Computed values

With r²SCAN+rVV10, we obtain for an inhibitor layer of butanethiol (bound by BuSH → C4H9S* + H*) on bare (100) face of TiC (1.21 nm² cell, 0.8 molecules per nm²) a mean sulfur-titanium bond length to the surface of 2.55 Å, a mean sulfur-carbon bond length to the surface of 1.79 Å, a mean qB of the largest adsorbed fragment of each molecule of -0.14 e and a change in the cell's dipole moment from the uninhibited surface (positive if its positive end points outward) of 0.57 e Å.

With RPBE on rescaled r²SCAN geometries, we obtain for (111) cleavage with Zr replacing Al atoms at the fracture plane in cubic Al (aluminum) (Fm3̄m, cubic) (3.63 Zr per nm² or 1 per 4 primitive cells of the plane, neutral cell, cut between atomic planes 2.30 Å apart) (remark: not checked against measurements) a relaxed W_sep (total for the two surfaces) of 1.662 J m-2.

With rev-vdW-DF2//r²SCAN+rVV10, we obtain for the reaction O(surface) + F2(g) → 2 F(surface) + 1/2 O2(g) on rearranged form of fluorinated rutile TiO2(110), with terminal F and bridging F, after replacing 1.7 O per nm² by 2 F each (1.15 nm² cell) (remark: not checked against measurements; a rebuilt layer, which a real surface needn't reach; sensitive to the slab's thickness) a mean reaction energy between zero coverage and this coverage of -3.95 eV.

Calculations on the transition state of the gas-phase ligand exchange WF6 + Al(N(CH3)2)3 → W(N(CH3)2)F5 + Al(N(CH3)2)2F (singlet path, step 1 of 2) with ωB97X-D3(BJ) yield an interatomic distance R(W-F) for the bond cleaved during the reaction of 1.89 Å, a Mayer bond order for the tungsten–fluorine bond that undergoes cleavage in the reaction of 0.85, an interatomic distance R(Al-N) for the bond cleaved during the reaction of 1.81 Å, a Mayer bond order for the aluminum–nitrogen bond that undergoes cleavage in the reaction of 0.95, a separation of the tungsten and nitrogen atoms between which the reaction forms a bond of 3.29 Å and a MBO of the W–N bond that forms in the reaction of 0.13.

With PBEsol ΔSCF on r²SCAN+rVV10 geometries, we obtain for an O atom (bonded to C and Al; accepting 2 H bonds from N) of intact adsorbed AlMe2(OiPr) on amorphous Si₃N₄ with areal densities of 4.3 × 10¹⁴ NH₂/cm² and 4.3 × 10¹⁴ NH/cm² (coverage 0.86 per nm²) (remark: its lab check passed, but had no case like this; one small patch, and a learned potential made the glass; the surface is metastable, as it has a lower form) an O 1s core-electron binding energy (CEBE) from the adsorbate-free substrate's vacuum level on a scale anchored to one measured line of 534.84 eV.

Calculations on the P42/nmc tetragonal modification of HfO₂ (clamped to the polar phase's (011) plane at 0% biaxial strain, in its own lowest orientation) with DFT-PBEsol (remark: not checked against measurements) yield an average high-frequency dielectric constant ε∞ of 5.16.

Calculations on hcp Ru (101̄2)[12̄10] symmetric tilt grain boundary containing Cu (one solute atom per 0.69 nm²) with DFT-r2SCAN (remark: this method missed its lab check) yield a lowest segregation energy, referenced to a substitutional site in bulk Ru (negative values favour segregation) of -0.57 eV.

Calculations on sphalerite-type AlN with Dy occupying 33.3% of the cation sublattice (stress-free, one quasi-random Al32Dy16N48 cell) with r²SCAN+rVV10 (remark: not checked against measurements) yield a unit-cell dimension a of 4.651 Å.

Calculations on the gas-phase dissociative electron attachment e⁻ + SiF3(OSiH3) → SiF2(OSiH3)⁻ + F with CCSD(T)//ωB97X-D3(BJ) (remark: not checked against measurements) yield a thermodynamic threshold energy at 0 K of 4.88 eV.

With DFT-r2SCAN, we obtain for the Σ3 (111)[11̄0] symmetric tilt CSL boundary in CsCl-type RuAl with Ru substituted by Ti (substituting for Ru 1.2 Å from the boundary plane, one solute atom per 0.62 nm²) (remark: not checked against measurements) a solute segregation energy, referenced to a substitutional site in bulk RuAl (negative values favour segregation) of -0.67 eV.

With HSE06 on r²SCAN geometries, we obtain for an O atom (bonded to 1 Ga and 3 Zn; 2.62 Å from the defect) at interstitial H (charge +1; as a hydroxyl; nearest metals Ga at 2.3 Å, Ga at 2.4 Å, Zn at 2.6 Å, Zn at 2.6 Å and Ga at 2.9 Å) in InGaZnO₄ (amorphous) (remark: such values missed their lab check; a learned potential made the glass) a ¹⁷O quadrupolar coupling constant C_Q of -2.63 MHz.

Calculations on the gas-phase ion-pair formation e⁻ + InMe(SiH3) → InMe⁺ + SiH3⁻ + e⁻ with ωB97M-V//ωB97X-D3(BJ) (remark: not checked against measurements) yield a thermodynamic threshold energy at 0 K of 7.09 eV.